Computed values

L12 Ni₃Pt (Pm-3m, no. 221), (1 1 1) face, thickness t = 6.2 Å / GGA-PBEsol / surface energy: 2.12 J/m2